Simulation summary

Calculations on the etch step (*Ge)2(*GeH)Ge(OH) + HCl(g) → (*Ge)2(*GeH)GeCl + H2O(g) (HCl replacing OH) on Ge(100)-2×1 with each dimer capped by one OH and one H and all OH aligned along one side of the row (at the Ge that starts bonded to O at 1.80, Ge at 2.44, Ge at 2.45 and Ge at 2.52 Å, whose 1.80 Å bond breaks, 1.28 nm² cell) with transition-state theory on r2SCAN+rVV10 (remark: this method missed its lab check on barriers; a higher saddle may lie on the way; the saddle covers only a later part of the step) yield a lg(k/s⁻¹) for surmounting the energy barrier from the path's initial geometry at 25 °C of 10.4, a lg(k/s⁻¹) for surmounting the energy barrier from the path's initial geometry at 250 °C of 11.4 and a lg(k/s⁻¹) for surmounting the energy barrier from the path's initial geometry at 600 °C of 12.0.
Calculations on the reaction AsH3(g) → AsH2* + H* (dissociative adsorption) at the two atoms of one dimer (bare Si and bare Si) on bare Si₀.₅Ge₀.₅(001)-2×1 surface (2.46 nm² simulation cell) with transition-state theory on RPBE//r2SCAN+rVV10 (remark: r2SCAN+rVV10 missed its lab check on barriers; one random arrangement of the alloy) yield a log10 of the rate constant in s⁻¹ from the adsorbed state at 800 °C of 9.7 and a log10 of the rate constant in s⁻¹ from the adsorbed state at 1000 °C of 10.2.